Within GGA-PBEsol, a two-dimensional structure of ScGe2SbS5 is found to have a calculated direct band gap of 0.826 eV.